{"compound": "trigonal NaScP₂Se₆", "space_group": "No. 163", "system": "gap: G0W0, wavelength: 365, thickness: 500", "method": "r2SCAN with independent particles and G0W0's gap, at 365 nm", "refractive index at 365 nm (for photon energies below the direct gap)": 2.97, "double refraction at 365 nm (if that is longer than the direct-gap wavelength)": 0.538}